{"compound": "GeO3Sn", "space_group": "R3, #146", "method": "DFT-LDA", "remark": "doubtful: it includes the strain energy of another functional's geometry", "enthalpy of mixing ΔH_mix from the R-3 end members Sn2O3 and Ge2O3 [meV/atom]": 15.44}